Simulation summary

Formula, Case, Method, Remark, Result
V_O in a-In-Ga-Zn-O (In:Ga:Zn = 2:1:3), "structure 7, 162 atoms per cell, EF = EC, μ = ½E(O2)", HSE06 (relaxed in HSE06), a learned potential made the glass; not checked against measurements, lowest formation energy plus long-range migration barrier (charge +2) 3.70 eV
"zinc- and niobium-codoped wurtzite GaN, with 33.3% and 16.7% of cation sites occupied, respectively", "zero stress, one Ga24Zn16Nb8N48 special quasirandom structure (SQS), single-domain", r²SCAN+rVV10, this method missed its lab check, "piezoelectric constant d33 8.5 pm/V; piezoelectric constant d31 -3.2 pm/V; piezoelectric constant d15 -2.6 pm/V; piezoelectric constant d33,f of a clamped film (along c) 5.82 pm/V"